{"compound": "zinc selenide", "method": "PBEsol", "theoretical energy gap [eV]": 1.24, "experiment": "band gap 2.67 eV (cubic, 300 K)"}
{"compound": "hexagonal Na3Ca3AsSb2", "space_group": "P-62m, hexagonal", "method": "PET-OMat-S (machine-learned potential)", "max. Γ phonon freq. (computed cell) [cm⁻¹]": 222.5}
{"compound": "tetragonal SrTiSb", "space_group": "I4/mmm, tetragonal", "method": "revTPSS", "DOS near EF (about ±0.2 eV) [states/eV per atom]": 1.070}
{"compound": "orthorhombic LaMgZn2", "space_group": "Amm2, orthorhombic", "method": "r2SCAN", "DOS near EF (about ±0.2 eV) [states/eV per atom]": 0.487, "average vF [10⁵ m/s]": 3.949, "isotropically averaged Drude plasma energy [eV]": 3.130, "ρ0λ averaged over transport directions [10⁻¹⁶ Ω m²]": 24.18}
{"compound": "rhombohedral Y2OSeF2", "space_group": "R-3m, rhombohedral", "method": "GW (G0W0 from r2SCAN)", "theoretical minimum direct energy gap [eV]": 4.388}
{"compound": "monoclinic Pb2BiNbO6", "space_group": "C2/m, monoclinic", "method": "MACE-MPA-0 (machine-learned potential)", "minimum optical phonon frequency ω_min at the Γ point (imaginary modes negative) [cm⁻¹]": -45.17}
{"compound": "hexagonal IrSb", "space_group": "P6_3/mmc, hexagonal", "system": "+3.6% [1-100] uniaxial strain", "method": "LDA", "DOS near EF (about ±0.2 eV) [states/eV per atom]": 0.504, "average vF [10⁵ m/s]": 7.123, "total energy per atom referenced to zero strain [meV per atom]": 6.619, "longitudinal stress in uniaxial tension (+) or compression (−) [GPa]": 3.474}
{"compound": "cubic Ni6In2C", "space_group": "Fm-3m, cubic", "method": "PBEsol", "Poisson's ratio (Hill)": 0.363, "longitudinal wave velocity of the polycrystalline aggregate [km s⁻¹]": 5.260, "polycrystalline shear wave velocity [km s⁻¹]": 2.436, "elastic Debye temperature θD [K]": 360.1}